Calculated properties

According to HSE06 on r2SCAN geometries, an O atom (bonded to 1 In and 2 Ga; 3.58 Å from the defect) at an O vacancy (charge 0; the missing O was bonded to 2 In and 1 Zn; nearest metals In at 1.6 Å, In at 1.7 Å, Zn at 2.2 Å, Ga at 3.2 Å and Zn at 3.3 Å) in amorphous InGaZnO4 of low density (5.24 g/cm³) (remark: such values missed their lab check; a learned potential made the glass) has an oxygen-17 quadrupolar coupling C_Q of 4.04 MHz.